PET-MAD-S 1.6 (machine-learned potential) run on Cd5SSe2Te2 (space group Imm2) finished: volume = 24.5 Å³ per atom